Simulation summary

NbP [Imm2], Si_{P} (site 1 of 2), -3% (100) epitaxial strain, dopant fraction 1/18; PBE; theoretical gap between the highest occupied and lowest unoccupied levels: 0.000 eV
ordered In0.5Ga0.5N [Cm]; PET-OMAD-S (machine-learned potential); formation energy: -0.29 eV/atom
ordered Cd0.5Zn0.5S [R3m], Ga_{Zn}, 1 out of 7; PBEsol; ΔE_sub: 1.20 eV
ZrGeO4(100) surface [I-4m2], thickness t = 5.8 Å; HSE06@PBE; electron affinity (EA): 3.54 eV
ordered Ge0.25Si0.75(11-20) surface [R3m], 9.7 Å film with H-terminated surfaces; r²SCAN (remark: doubtful: it includes the strain energy of another functional's geometry); surface energy referenced to the bulk and molecular H2: 0.191 J m⁻²
Pb6S5Se [P2/m], Se_{S}[0] (site 3 of 3), 24-atom supercell; rSCAN; theoretical width of the largest electronic gap close to E_F: 0.634 eV; theoretical gap between the highest occupied and lowest unoccupied levels: 0.634 eV
ordered WSe1.5Te0.5 [C2/m]; PBE+D3(BJ); V/N: 21.1 Å³/atom
SnPbSeS2, isolated sheet; LDA (remark: doubtful: it includes the strain energy of another functional's geometry); enthalpy of mixing from the two-dimensional end members PbSnSe3 and PbSnS3 of the same structure type: 6.424 meV/atom